Computed values

Crystal & Symmetry & Functional & Result \\
\hline
VIrCuGa & F-43m & r2SCAN & mean atomic volume 13.3 A^3/atom \\
V2FeB2 & Immm & r2SCAN & μ0M 0.49 T; electron spin polarisation at εF 21 % \\
Sb3AsS6 & Pmc21 & HSE06 & calculated minimum direct band gap 1.48 eV; calculated band gap in the presence of spin-orbit coupling 1.43 eV; calculated direct band gap with SOC 1.46 eV \\
CoGa2TeO6 & C2/c & r2SCAN+U & formation energy -1.67 eV/atom \\
Cs3Nb2Se11 & P21/c & r2SCAN+rVV10 & minimum niobium–selenium bond distance d_min 2.35 Å; closest Se–Se contact distance 2.36 Å; minimum cesium–selenium bond distance d_min 3.50 Å \\
TaNb6Mo & Cmmm & r2SCAN & minimum niobium–molybdenum bond distance d_min 2.81 Å; closest Nb–Nb contact distance 2.83 Å; minimum tantalum–niobium bond distance d_min 2.84 Å \\
FrTlAs & P-1 & HSE06 & calculated band-gap energy 0.18 eV \\
C5H5AuClNO & P-1 & r2SCAN+rVV10 & avg. Bader charge (N) -1.29 e; avg. Bader charge (H) 0.26 e; avg. Bader charge (Au) 0.23 e; avg. Bader charge (C) 0.30 e; avg. Bader charge (O) -1.15 e; avg. Bader charge (Cl) -0.59 e \\